DFT results

Within LAK on r2SCAN geometries, an O atom (bonded to 1 In and 1 Ga; 2.41 Å from the defect) at interstitial H (charge +1; as a hydroxyl; nearest metals In at 2.5 Å, Ga at 2.6 Å, In at 2.7 Å, In at 2.7 Å and In at 2.7 Å) in amorphous In-Ga-Zn oxide (In:Ga:Zn = 3:1:1) (remark: such values missed their lab check; a learned potential made the glass) is found to have a C_Q(¹⁷O) of 4.36 MHz. F on O's site next to Hf on Y's site in cubic Y2O3 in Ia-3 (charge -2, spin 1, on the Y site with 6 O at a mean 2.28 Å, about C1 symmetry, nucleus: Hf with 5 O at 2.09 to 2.24 Å, part of the defect, 3.72 Å from the atom with the most spin) was studied in DFT-HSE06 (remark: hardly checked against measurements for such a metal; the isotropic part lacks core polarization), where its ¹⁷⁷Hf principal hyperfine coupling constant (smallest in magnitude) equals -0.17 MHz, its hafnium-177 hyperfine interaction tensor eigenvalue with the middle absolute value equals -11.5 MHz and its ¹⁷⁷Hf HFC principal value Aii (greatest in magnitude) equals -13.4 MHz. SiF4/freestanding 1L-MoS2 with V_S in the top S plane at a concentration of 1 per 16 sites of that plane (coverage 0.72 per nm², intact) was studied in RPBE-D3//r2SCAN+rVV10 (remark: not checked against measurements), where its Ead (negative values indicate attraction to the surface) equals -0.25 eV. Within detailed balance with unit sticking on r2SCAN+rVV10//rev-vdW-DF2, AlF2(N(CH3)2) adsorbed on Al-terminated D0₂₃-ZrAl3(110) (remark: the same calculation in rev-vdW-DF2 missed its lab check on binding energies) is found to have a log10 of the rate constant for desorption in s⁻¹ at 200 °C of -12.1, a log10 of the rate constant for desorption in s⁻¹ at 300 °C of -6.8 and a log10 of the rate constant for desorption in s⁻¹ at 400 °C of -3.1.